Calculations on MnOF (space group P41212) with r2SCAN+U yield a manganese phonon band centre of 278 1/cm, an oxygen phonon band centre of 434 1/cm and a fluorine phonon band centre of 297 1/cm.
With DFT (r2SCAN), we obtain for Mg4P6N12Se (space group I-43m) a magnesium phonon band centre of 305 1/cm, a phosphorus phonon band centre of 592 1/cm, a nitrogen phonon band centre of 671 1/cm and a selenium phonon band centre of 144 1/cm.
With DFT (r2SCAN), we obtain for LaNiSn2 (space group Cmcm) a lanthanum phonon band centre of 96 1/cm, a nickel phonon band centre of 170 1/cm and a tin phonon band centre of 122 1/cm.
Calculations on Al5P3Se3 (space group Pmm2) with DFT (r2SCAN) yield an aluminum phonon band centre of 310 1/cm, a phosphorus phonon band centre of 305 1/cm and a selenium phonon band centre of 145 1/cm.
Calculations on cadmium hydroxychloride (space group P6_3mc) with r2SCAN+rVV10 yield a cadmium phonon band centre of 108 1/cm, an oxygen phonon band centre of 406 1/cm, a hydrogen phonon band centre of 1649 1/cm and a chlorine phonon band centre of 162 1/cm.
With DFT (r2SCAN), we obtain for K2Mn3S4 (space group P2/c) a potassium phonon band centre of 95 1/cm, a manganese phonon band centre of 175 1/cm and a sulfur phonon band centre of 224 1/cm.
Calculations on Mg2FeSbO6 (space group R3) with r2SCAN+U yield a magnesium phonon band centre of 334 1/cm, an iron phonon band centre of 247 1/cm, an antimony phonon band centre of 242 1/cm and an oxygen phonon band centre of 461 1/cm.
Calculations on D011 nickel trialuminide with DFT (r2SCAN) yield a nickel phonon band centre of 206 1/cm and an aluminum phonon band centre of 259 1/cm.
Calculations on CsSmMnSe3 (space group Cmcm) with r2SCAN+rVV10 yield a cesium phonon band centre of 56 1/cm, a samarium phonon band centre of 105 1/cm, a manganese phonon band centre of 170 1/cm and a selenium phonon band centre of 133 1/cm.
With r2SCAN+rVV10, we obtain for gallium triiodide (space group P2_1/c) a gallium phonon band centre of 166 1/cm and an iodine phonon band centre of 76 1/cm.
Calculations on TiFeSb (space group F-43m) with DFT (r2SCAN) yield a titanium phonon band centre of 190 1/cm, an iron phonon band centre of 218 1/cm and an antimony phonon band centre of 144 1/cm.
With r2SCAN+U, we obtain for silver ferrite (space group C2/c) a silver phonon band centre of 121 1/cm, an iron phonon band centre of 231 1/cm and an oxygen phonon band centre of 413 1/cm.
Calculations on TlHoTe2 (space group R-3m) with r2SCAN+rVV10 yield a thallium phonon band centre of 44 1/cm, a holmium phonon band centre of 92 1/cm and a tellurium phonon band centre of 96 1/cm.
With DFT (r2SCAN), we obtain for AgCu2SbSe4 (space group I-42m) a silver phonon band centre of 73 1/cm, a copper phonon band centre of 114 1/cm, an antimony phonon band centre of 136 1/cm and a selenium phonon band centre of 141 1/cm.
With r2SCAN+rVV10, we obtain for PrTeCl (space group P4/nmm) a praseodymium phonon band centre of 104 1/cm, a tellurium phonon band centre of 101 1/cm and a chlorine phonon band centre of 191 1/cm.
Calculations on Na3Ag3W2O6F6 (space group R-3) with DFT (r2SCAN) yield a sodium phonon band centre of 175 1/cm, a silver phonon band centre of 78 1/cm, a tungsten phonon band centre of 190 1/cm, an oxygen phonon band centre of 435 1/cm and a fluorine phonon band centre of 287 1/cm.
Calculations on Ba7Bi(BO3)6 (space group R-3) with DFT (r2SCAN) yield a phonon band centre of 426 1/cm, a Debye temperature θD from the average phonon frequency of 818 K, a largest phonon DOS gap of 228 1/cm, an energy of zero-point lattice vibrations of 79.3 meV/atom and a heat capacity per unit mass at constant volume and 298 K of 0.372 J/g·K.
With DFT (r2SCAN), we obtain for HoMn6Sn6 (space group P6/mmm) a holmium phonon band centre of 89 1/cm, a manganese phonon band centre of 169 1/cm and a tin phonon band centre of 113 1/cm.
Calculations on RaPH (space group R3m) with r2SCAN+rVV10 yield a radium phonon band centre of 61 1/cm, a phosphorus phonon band centre of 177 1/cm and a hydrogen phonon band centre of 1042 1/cm.
Calculations on CuSO4 (space group C2/c) with DFT (r2SCAN) yield a copper phonon band centre of 203 1/cm, a sulfur phonon band centre of 674 1/cm and an oxygen phonon band centre of 525 1/cm.
With r2SCAN+rVV10, we obtain for KErTe2 (space group R-3m) a potassium phonon band centre of 116 1/cm, an erbium phonon band centre of 92 1/cm and a tellurium phonon band centre of 99 1/cm.
Calculations on Cu2ZnO3 (space group Pmmn) with DFT (r2SCAN) yield a copper phonon band centre of 212 1/cm, a zinc phonon band centre of 164 1/cm and an oxygen phonon band centre of 407 1/cm.
Calculations on weberite-type Na2Te2O7 with DFT (r2SCAN) yield a sodium phonon band centre of 167 1/cm, a tellurium phonon band centre of 254 1/cm and an oxygen phonon band centre of 449 1/cm.
Calculations on Bi12SnO20 (space group I23) with DFT (r2SCAN) yield a bismuth phonon band centre of 104 1/cm, a tin phonon band centre of 188 1/cm and an oxygen phonon band centre of 361 1/cm.
With DFT (r2SCAN), we obtain for Mn3Ni20P6 (space group Fm-3m) a manganese phonon band centre of 158 1/cm, a nickel phonon band centre of 192 1/cm and a phosphorus phonon band centre of 376 1/cm.
With DFT (r2SCAN), we obtain for huntite-type neodymium aluminum borate a neodymium phonon band centre of 139 1/cm, an aluminum phonon band centre of 412 1/cm, a boron phonon band centre of 914 1/cm and an oxygen phonon band centre of 548 1/cm.
With DFT (r2SCAN), we obtain for Cs5Au3H (space group I4/mcm) a cesium phonon band centre of 44 1/cm, a gold phonon band centre of 39 1/cm and a hydrogen phonon band centre of 553 1/cm.
With DFT (r2SCAN), we obtain for YMgCrS4 (space group Imma) an yttrium phonon band centre of 151 1/cm, a magnesium phonon band centre of 242 1/cm, a chromium phonon band centre of 208 1/cm and a sulfur phonon band centre of 245 1/cm.
With r2SCAN+U, we obtain for FeIn(AsO4)2 (space group I-4m2) an iron phonon band centre of 188 1/cm, an indium phonon band centre of 170 1/cm, an arsenic phonon band centre of 331 1/cm and an oxygen phonon band centre of 459 1/cm.
Calculations on 2H-tungsten disulfide with r2SCAN+rVV10 yield a tungsten phonon band centre of 177 1/cm and a sulfur phonon band centre of 339 1/cm.
Calculations on BaFeTeO6 (space group P312) with r2SCAN+U (remark: Force constants that were fitted to randomly displaced supercells do give a clearly imaginary mode, which these waves may have missed) yield a barium phonon band centre of 91 1/cm, an iron phonon band centre of 295 1/cm, a tellurium phonon band centre of 238 1/cm and an oxygen phonon band centre of 432 1/cm.
Calculations on hexagonal yttrium hydroxide with DFT (r2SCAN) yield an yttrium phonon band centre of 182 1/cm, an oxygen phonon band centre of 394 1/cm and a hydrogen phonon band centre of 1614 1/cm.